1. SnSiO4 (P2_1, No. 4): HSE06@PBE calculated band gap Eg 4.28 eV